[rev-vdW-DF2] H-terminated Si(111) (one H per surface Si atom), band of the N-C stretch of CH2 bonded to C and N (mixed with the N-C stretch of CH3 bonded to N; 3 modes per cell) at the reacting site after the step Si-H* + Hf(NEtMe)4 → Si-Hf(NEtMe)3* + HNEtMe, 1.2 nm² cell (remark: not checked against measurements; the product may have lower forms): out-of-plane IR intensity per cell = 9.9 km/mol
[rev-vdW-DF2] amorphous InGaZnO4 with 6.9 OH per nm², band of the Si-H stretch of SiH2 bonded to N and O (the higher in wavenumber of 2 such; one mode per cell) at the reacting site before the step O-H* + O-SiH2(NHtBu)* → (O)2SiH2* + tBuNH2 (earlier: SiH2(NHtBu)2 binds at O-H and loses NHtBu as tBuNH2), 1.2 nm² cell (remark: not checked against measurements; one small patch, and a learned potential made the glass): out-of-plane IR intensity per cell = 30 km/mol
[PBEsol] fully OH-covered Si-face 4H-SiC(0001) surface (one OH on each surface Si), band of the Si-C stretch of CH3 bonded to Si (mixed with the rock of CH3 bonded to Si; 2 modes per cell) at the reacting site after the step O-H* + SiMe3(NMe2) → O-SiMe3* + HNMe2, 1.0 nm² cell (remark: not checked against measurements; an idealized termination; the product may have lower forms; rough, from few k-points): IR intensity per cell summed over both in-plane directions = 2.5 km/mol
[PBEsol] Q³ α-cristobalite SiO2(101) surface (4.9 SiOH nm⁻²), band of the O-H stretch of weakly hydrogen-bonded OH bonded to Si (the lower in wavenumber of 2 such; one mode per cell) at the reacting site after the step O-MoOCl3* + H2O → O-MoOCl2(OH)* + HCl (earlier: MoOCl4 binds at O-H and loses Cl as HCl), 1.6 nm² cell (remark: not checked against measurements; the product may have lower forms): out-of-plane IR intensity per cell = 210 km/mol
[PBEsol] OH-covered monoclinic HfO2(-111) (2.3 terminal OH nm⁻², 2.3 bridging OH nm⁻²), band of the bend of OH bonded to two Hf (the 2nd highest in wavenumber of 4 such; one mode per cell) at the reacting site after the step O-H* + Si(nPr)Cl3 → O-Si(nPr)Cl2* + HCl, 1.3 nm² cell (remark: not checked against measurements; the product may have lower forms; rough, from few k-points): IR intensity per cell summed over both in-plane directions = 110 km/mol
[rev-vdW-DF2] hydroxylated hexagonal La2O3(0001) with 10.0 × 10¹⁴ OH per cm², band of the symmetric La-O stretch of OH bonded to Hf and two La (mixed with the skeletal bend at Hf bonded to three Cl and three O; one mode per cell) at the reacting site before the step O-HfCl3* + H2O → O-HfCl2(OH)* + HCl (earlier: HfCl4 binds at O-H and loses Cl as HCl), 1.2 nm² cell (remark: not checked against measurements; one of several forms of this termination; less sure, as it couples to atoms that were held): out-of-plane IR intensity per cell = 5.0 km/mol
[PBEsol] β-Si3N4(0001) with 6.0 NH2 and 6.0 NH per nm², band of the symmetric Si-Cl stretch of Cl bonded to Si (mixed with the skeletal bend at Si bonded to C, two Cl and N; one mode per cell) at the reacting site after the step N-H* + Si(nPr)Cl3 → N-Si(nPr)Cl2* + HCl, 1.5 nm² cell (remark: not checked against measurements; the product may have lower forms; less sure, as it couples to atoms that were held): out-of-plane IR intensity per cell = 12 km/mol
[PBEsol] clean Ru(0001) surface, band of the C-C stretch of CH bonded to two C and two Ru (mixed with the Ru-C stretch of C bonded to two C and four Ru; bend of CH bonded to two C and two Ru; the lower in wavenumber of 2 such; one mode per cell) at the reacting site after the step RuCp2 → C10H9Ru* + H* (RuCp2 dissociates at a C-H bond of a ring), 1.0 nm² cell (remark: not checked against measurements; the product may have lower forms): out-of-plane IR intensity per cell = 1.4 km/mol
[PBEsol] zinc-blende ZnS(110), with one H2S for each top Zn, a third of them split into SH and H, band of the wag of SH2 bonded to Zn (the lower in wavenumber of 2 such; one mode per cell) at the reacting site before the step S-H* + MoO2Cl2 → S-MoO2Cl* + HCl, 1.2 nm² cell (remark: not checked against measurements): out-of-plane IR intensity per cell = 2.4 km/mol
[rev-vdW-DF2] hydroxylated (0001) surface of α-Al2O3 at a bridging OH coverage of 15.3 nm⁻², band of the torsion of CH3 bonded to Si (mixed with the skeletal bend at OH bonded to two Al; skeletal bend at Al bonded to six O; 4 modes per cell) at the reacting site before the step O-SiMe3* + AlMe3 → O-AlMe2* + SiMe4 (earlier: SiMe3(NMe2) binds at O-H and loses NMe2 as HNMe2), 1.4 nm² cell (remark: not checked against measurements; less sure, as it couples to atoms that were held): out-of-plane IR intensity per cell = 11 km/mol
[r2SCAN+rVV10] clean Si0.5Ge0.5(001)-(2×1) surface, band of the twist of SiH2 bonded to two Si (mixed with the wag of SiH2 bonded to two Si; rock of SiH3 bonded to Si; one mode per cell) at the reacting site after the step Si2H6(g) → Si2H5* + H* (at the two atoms of one dimer (bare Si and bare Si)), 2.5 nm² cell (remark: not checked against measurements; the product may have lower forms): out-of-plane IR intensity per cell = 6.8 km/mol
[rev-vdW-DF2] hydroxylated monoclinic ZrO2(001) (bridging OH density 7.5 nm⁻²), band of the bend of OH bonded to two Zr (mixed with the symmetric Zr-O stretch of OH bonded to two Zr; antisymmetric Zr-O stretch of OH bonded to two Zr; the 4th highest in wavenumber of 4 such; one mode per cell) at the reacting site before the step O-H* + SiMe3(NMe2) → O-SiMe3* + HNMe2, 1.1 nm² cell (remark: not checked against measurements; less sure, as it couples to atoms that were held): out-of-plane IR intensity per cell = 2.5 km/mol
[rev-vdW-DF2] bare GaN(10-10), band of the antisymmetric deformation of CH3 bonded to N (mixed with the umbrella of CH3 bonded to N; the lower in wavenumber of 2 such; 2 modes per cell) at the reacting site after the step SiMe3(NMe2) → SiMe3* + NMe2*, 1.0 nm² cell (remark: not checked against measurements; the product may have lower forms): out-of-plane IR intensity per cell = 1.7 km/mol
[rev-vdW-DF2] clean Rh(111) surface, band of the antisymmetric C-H stretch of CH3 bonded to In (4 modes per cell) at the reacting site after the step InMe3 → InMe2* + Me*, 1.0 nm² cell (remark: not checked against measurements; the product may have lower forms): out-of-plane IR intensity per cell = 4.5 km/mol
[rev-vdW-DF2] clean Mo(110) surface, band of the bend of CH bonded to two C and Co (mixed with the C-C stretch of CH bonded to two C and Co; the 3rd highest in wavenumber of 6 such; 2 modes per cell) at the reacting site after the step CoCp(CO)2 → Co(C5H5)(CO)* + CO*, 1.1 nm² cell (remark: not checked against measurements; the product may have lower forms): out-of-plane IR intensity per cell = 0.1 km/mol